PBEsol+DMFT run on Ruddlesden-Popper Fe2Sr3O6 in I4/mmm, +4.5% shear, axes [001] and [110] (remark: not the ground state) finished: largest lasting moment of a d shell in the paramagnet = 4.626 μB, largest instantaneous moment of a d shell = 4.661 μB
PBEsol+DMFT run on A15 AuTi3 finished: largest lasting moment of a d shell in the paramagnet = 0.196 μB, largest instantaneous moment of a d shell = 1.665 μB, mass enhancement of the quasiparticles = 1.230
PBEsol+DMFT run on InMn2SbO6 in R3 (remark: not the ground state) finished: largest lasting moment of a d shell in the paramagnet = 4.856 μB, largest instantaneous moment of a d shell = 4.871 μB
PBEsol+DMFT run on Heusler HfPd2Al in Fm-3m finished: largest lasting moment of a d shell in the paramagnet = 0.022 μB, largest instantaneous moment of a d shell = 0.784 μB, mass enhancement of the quasiparticles = 1.014